DFT results

[PBE] Cl₅FeTl₃ in I4/mcm: magnetic moment = 0.00 μB per atom